Computed values

PbSiO4 in Cmmm
functional: SCAN
calculated band gap: 0.54 eV

SrCaAsBr in P4/mmm
functional: DFT-LDA
calculated band gap: 0.00 eV

TiZrSe4 (titanium zirconium selenide), sheet
functional: DFT (PBEsol)
calculated band gap: 0.00 eV

cubic strontium titanate in Pm-3m, ε = +2.4% along [110], all other strain components zero
functional: GW (G₀W₀@LDA)
calculated band gap: 3.24 eV
experimental value: unstrained SrTiO3 (cubic perovskite, Pm-3m): band gap = 3.2 eV